Simulation summary

Within r2SCAN meta-GGA, Na3Cr2H9 (space group P-3m1) is found to have an electrons per atom (filled shells, Cr 3d) of 4.9, a band centre from the valence band top (filled shells, Cr 3d) of -0.63 eV, an electrons per atom (filled shells, H 1s) of 1.3 and a band centre from the valence band top (filled shells, H 1s) of -1.89 eV.